Computed values

WC-type TeZr, uniaxially strained by -3% along [1-100] / r²SCAN / average transverse strain 0.856 %
BiPd2Te (space group P-6m2, #187), uniaxially strained by -1.2% along [1-100] / r²SCAN / average transverse strain 0.484 %
Pt2Al3 (space group P-3m1), -2% uniaxial strain along [11-20] / r²SCAN / average transverse strain 0.605 %
wurtzite SeZn, uniaxially strained by -2.25% along [1-100] / HSE / average transverse strain 0.655 %
TaMoN (space group P4/nmm), +1% uniaxial strain along [001] / r²SCAN / average transverse strain -0.225 %
Pd3Te8 (space group R-3, #148), uniaxially strained by +1.6% along [0001] / r²SCAN / average transverse strain -0.509 %
Hf3Ti2Se9Te (space group P3m1), -4.5% uniaxial strain along [11-20] / r2SCAN+D3(BJ) / average transverse strain 0.854 %
NbRu4Ta3 (space group I4/mmm, #139), uniaxially strained by +1.6% along [110] / r²SCAN / average transverse strain -0.449 %